[PBEsol on r2SCAN geometries] HfC (space group Fm-3m, #225), solute Zn atoms, rich limits set by the pure elements or spontaneous vacancies, ignoring other compounds (remark: the same calculation in r2SCAN missed its lab check): equilibrium activation energy of diffusion by Hf vacancies, from its most stable site (Hf-rich) = 14.56 eV, equilibrium activation energy of diffusion by C vacancies, from its most stable site (Hf-rich) = 3.56 eV, equilibrium activation energy of diffusion by Hf vacancies, from its most stable site (C-rich) = 10.91 eV, equilibrium activation energy of diffusion by C vacancies, from its most stable site (C-rich) = 4.78 eV
[DFT-r2SCAN] HfB2 (space group P6/mmm), dissolved Re, rich limits set by the pure elements or spontaneous vacancies, ignoring other compounds (remark: this method missed its lab check; may not be converged with the cell's size; this route is in doubt): equilibrium activation energy of diffusion by Hf vacancies, from its most stable site (Hf-rich) = 9.84 eV, equilibrium activation energy of diffusion by Hf vacancies, from its most stable site (B-rich) = 6.63 eV